DFT results

## amorphous SiO$_{2}$ surface at a coverage of 4.1 Si-CH$_{3}$ groups per nm², C atom (bonded to 3 H and Al; one of 2 alike) of intact adsorbed AlMe2Cl, adsorbed at an areal density of 0.69/nm²
HSE06 ΔSCF on r2SCAN+rVV10 geometries results
remark: its lab check passed, but had no case like this; one small patch, and a learned potential made the glass
C 1s binding energy (referenced to the vacuum level of the adsorbate-free surface, calibrated to one measured line): 287.86 eV

## clean (0001) surface of ruthenium, C atom (in C2H5; bonded to 2 H and C, and to 3 Ru of the surface; one of 2 alike) of the adsorbed product of the step ZnEt* → Zn* + Et* (earlier: ZnEt2 dissociates at its bond to Et), adsorbed at an areal density of 0.99/nm²
PBEsol ΔSCF on r2SCAN+rVV10 geometries results
remark: its lab check passed, but had no case like this; the product may have lower forms
Fermi-referenced C 1s XPS binding energy calibrated to a single measured peak: 284.58 eV

## O-covered Mo(110) (0.50 ML, threefold sites, 2×1), C atom (bonded to 2 H, O and C) of intact adsorbed EtOH, adsorbed at an areal density of 0.89/nm²
r2SCAN ΔSCF on r2SCAN+rVV10 geometries results
Fermi-referenced C 1s XPS binding energy calibrated to a single measured peak: 286.86 eV

## pristine p(2×2)-reconstructed Si(100) with buckled dimers, C atom (bonded to 2 H, C and S) of intact adsorbed EtSH, adsorbed at an areal density of 0.85/nm²
PBEsol ΔSCF on r2SCAN+rVV10 geometries results
remark: its lab check passed, but had no case like this; at best metastable, as a reacted form is lower; less sure, as electrons probably drifted into a level that the hole pulls down
C 1s binding energy (referenced to the vacuum level of the adsorbate-free surface, calibrated to one measured line): 290.64 eV